Computed values

Hf2ZrNbS8 in Pm, neutral S interstitial (S_i), 24-atom cell, from the pure elements
functional: r2SCAN+D3(BJ)
formation energy: 1.1 eV

GeSiC in Cm, neutral Si vacancy (V_Si) (next to 1 C), 36-atom cell, from the pure elements
functional: r2SCAN+SOC
remark: doubtful: it includes the strain energy of another functional's geometry
formation energy: 1.1 eV

UNiGa5 in P4/mmm, neutral antisite Ga on the Ni sublattice (Ga_Ni), 28-atom cell, from the pure elements
functional: PET-OMat-S (machine-learned potential)
remark: not the ground state
formation energy: 1.7 eV

Cd3Hg3S5Se in P1, neutral Cd vacancy (V_Cd) (site 3 of 3), 36-atom cell, from the pure elements
functional: PET-MAD-S 1.6+D3(BJ) (machine-learned potential)
formation energy: 3.6 eV

HfTiMn4 in F-43m, neutral antisite Hf on the Ti sublattice (Hf_Ti), 24-atom cell, from the pure elements
functional: PBEsol
formation energy: 0.1 eV

Ti5Al2CN2 in R-3m, neutral Ti vacancy (V_Ti) (next to 3 N), 40-atom cell, from the pure elements
functional: TM
remark: doubtful: it includes the strain energy of another functional's geometry
formation energy: 3.6 eV

InAl5P3Sb3 in P3m1, neutral antisite P on the Al sublattice (P_Al) (site 4 of 5), 48-atom cell, from the pure elements
functional: PBEsol
remark: doubtful
formation energy: 1.6 eV

Y3Sc3In2N8 in Pm, neutral Sc interstitial, 32-atom cell, from the pure elements
functional: PBEsol
formation energy: 4.4 eV